First-principles data

[r2SCAN+rVV10] Fr2PoO3 (#147): Po–O nearest-neighbor distance = 1.97 Å, Fr–O nearest-neighbor distance = 3.08 Å
[r2SCAN+rVV10] CsNa2CuS2 (I4/mmm): Cu–S nearest-neighbor distance = 2.10 Å, Na–S nearest-neighbor distance = 2.77 Å, Cs–Cu nearest-neighbor distance = 3.47 Å
[r²SCAN] Cs3HSe2O8 (C2/c): H–O nearest-neighbor distance = 1.21 Å, Se–O nearest-neighbor distance = 1.63 Å, Cs–O nearest-neighbor distance = 3.04 Å
[r2SCAN+rVV10] MnGeAsO (#129): Ge–O nearest-neighbor distance = 2.08 Å, Mn–As nearest-neighbor distance = 2.45 Å
[r²SCAN] AlRhNiMn (#216): Mn–Rh nearest-neighbor distance = 2.56 Å, Ni–Al nearest-neighbor distance = 2.56 Å
[r²SCAN] Ge5F12 (P21/c): Ge–F nearest-neighbor distance = 1.76 Å
[r²SCAN] Ru4Nb3Ti (#123): Ti–Ru nearest-neighbor distance = 2.65 Å, Nb–Ru nearest-neighbor distance = 2.66 Å
[r²SCAN] HfNi4Sn (F-43m): Ni–Ni nearest-neighbor distance = 2.41 Å, Hf–Ni nearest-neighbor distance = 2.84 Å, Ni–Sn nearest-neighbor distance = 2.84 Å
[r²SCAN] Ga3Ni4Ti (#123): Ni–Ga nearest-neighbor distance = 2.50 Å, Ti–Ni nearest-neighbor distance = 2.52 Å
[r²SCAN] CaHF (F-43m): Ca–F nearest-neighbor distance = 2.35 Å, Ca–H nearest-neighbor distance = 2.35 Å
[r²SCAN] RhTi3P2 (#115): Ti–P nearest-neighbor distance = 2.48 Å, Ti–Rh nearest-neighbor distance = 2.55 Å
[r2SCAN+U+rVV10] CoAg2Br4 (#121): Co–Br nearest-neighbor distance = 2.43 Å, Ag–Br nearest-neighbor distance = 2.75 Å
[r²SCAN] Al3GaIr4 (#123): Ir–Al nearest-neighbor distance = 2.60 Å, Ir–Ga nearest-neighbor distance = 2.61 Å
[r2SCAN+rVV10] La4SbSe3 (#139): La–Se nearest-neighbor distance = 3.03 Å, La–Sb nearest-neighbor distance = 3.11 Å
[r²SCAN] BePdLaN (#129): Be–N nearest-neighbor distance = 1.60 Å, Pd–Be nearest-neighbor distance = 2.33 Å, La–N nearest-neighbor distance = 2.43 Å
[r²SCAN] HfSrAs2 (#166): Hf–As nearest-neighbor distance = 2.75 Å, Sr–As nearest-neighbor distance = 3.09 Å